Compound & Case & Functional & Remark & Result \\
\hline
V_O–H complex near the a-Al$_{2}$O$_{3}$/a-InGaZnO$_{4}$ interface & 2.0 Å into the amorphous Al2O3 from interface 2 & r2SCAN & one site in one model; a metastable level in HSE06; the passivant doesn't stay bonded at the defect; includes a wider rearrangement of the stack; the same calculation in HSE06 missed its lab check & thermodynamic charge-state transition energy (+2/+1) measured from the valence band top of amorphous InGaZnO$_{4}$ 0.91 eV \\
interstitial hydrogen close to the interface between pseudomorphic Al$_{0.25}$Ga$_{0.75}$N and GaN(0001) & 0.1 Å into the Al0.25Ga0.75N from interface 2, the N face, (000-1), of GaN against Al0.25Ga0.75N, bonded to 1 Ga + 1 N at charge +1, bonded to 1 Al + 2 Ga at charge -1, Fermi level at the VBM of GaN, against H2 molecules & HSE06 & one site in one model; not checked against measurements & defect formation energy in charge state +1 -0.66 eV; defect formation energy in charge state 0 2.98 eV; defect formation energy in charge state -1 4.88 eV \\
surface step CHCHCHCHC(C)O* + O* → CCHCHCHC(C)O* + OH* on the (211) face of iridium & - & harmonic transition-state theory on RPBE//rev-vdW-DF2 & a much lower path may exist & log10 of the forward rate constant in s⁻¹ at 200 °C, per site at unit coverages -6.6; log10 of the forward rate constant in s⁻¹ at 300 °C, per site at unit coverages -3.2; log10 of the forward rate constant in s⁻¹ at 400 °C, per site at unit coverages -0.8; log10 k$_{b}$ (s⁻¹ per site, unit coverages) at 300 °C -0.8 \\
polar orthorhombic (Pca21) HfO2 with Sc on 6.25% of the cation sites and compensating vacancies on 1.56% of the O sites & (001) film at +2% biaxial strain, one quasi-random Hf30Sc2O63 cell & r2SCAN+rVV10 & not checked against measurements & lattice parameter a 5.329 Å; unit-cell dimension along the b axis 5.119 Å; cell length c 4.999 Å \\